First-principles data

With rev-vdW-DF2, we obtain for LiCdAs [R3̄m] an average DOS within approximately ±0.2 eV of the Fermi level of 0.065 states/eV per atom.